ordered Ba0.5Ca0.5P (P-6m2) / hybrid DFT (HSE06) / elastic constant C44 28.60 GPa / νH 0.246 / polycrystalline longitudinal sound velocity 4.961 km/s / polycrystalline transverse sound velocity 2.879 km/s / Debye temperature (elastic) 309.7 K
Nb3Al2C (P4132), Ca_Nb center, 1/12 substitution / OFR2 / theoretical energy gap between occupied and unoccupied states 0.000 eV
Zr4MnRh3 (P4/mmm), (1 1 0)-oriented surface, 9.1-Å-thick slab / r2SCAN+rVV10 (remark: doubtful: it includes the strain energy of another functional's geometry) / surface energy γ 2.0 J/m²
SrPbBaBN3 (I4/mmm) / PET-MAD-S 1.6 (machine-learned potential) / atomic volume 19 Å^3/atom